When Sn_{Si}–V_{Si} in low quartz (silica) (overall spin moment 0 μB when the defect charge is -2, 1 μB when it is -3) is calculated with DFT-HSE06 (remark: the same atoms are lower as another defect; it has rearranged away from the named sites; one charge is never the lowest (negative U); an unsure charge correction), the trap level E_t − E_v (-2/-3) is 7.17 eV and the trap depth E_c − E_t (-2/-3) is 0.65 eV.